Computed values

r2SCAN predicts that amorphous Al61Hf33Ti6 oxide (remark: a learned potential made the glass) has a static dielectric constant of 12.8.

r2SCAN predicts that amorphous SiO2–Y2O3–P2O5 (79.5 mol% SiO2, 13.9 mol% Y2O3, 6.6 mol% P2O5) (remark: a learned potential made the glass) has a static dielectric constant of 6.27.

r2SCAN predicts that amorphous Hf0.81Al0.19O1.23N0.45 (remark: a learned potential made the glass) has a static dielectric constant of 20.6.

r2SCAN+rVV10 gives amorphous Hf73Al27 oxynitride with 17% N (remark: a learned potential made the glass) a density of 8.492 g/cm³, a Young's modulus of 159 GPa, a mean coordination of the cations of 5.89, a mean bond length of 2.061 Å and a formation energy of -3.24 eV/atom.